[DFT-PBEsol] Lu2ScInN in P4/mmm, #123: c33 = 212.4 GPa, c44 = 82.12 GPa, Poisson's ratio from the Hill-averaged bulk and shear moduli = 0.197, speed of sound (longitudinal, polycrystalline) = 4.855 km s⁻¹, transverse sound velocity v_t of the polycrystalline aggregate = 2.982 km s⁻¹, θ_D from the mean sound velocity = 367.4 K